Computed values

| Formula | Space group | Method | Static dielectric constant |
|---|---|---|---|
| CdZn3S3Se | Pmm2, No. 25 | PBEsol | 9.7 |